First-principles data

Crystal, System, Functional, Remark, "Average back-bond ICOHP to Al before surface modification (bonds that stay intact, surface Al that receives 1 added H) [eV]", Final-state average ICOHP of the unbroken back bonds to Al of surface Al atoms having 1 added H neighbors [eV]
"initially bare Al(111), after adsorbing 3.6 H per nm²", 0.83 nm² cell, r2SCAN+rVV10, from a provisional projection, -1.97, -1.80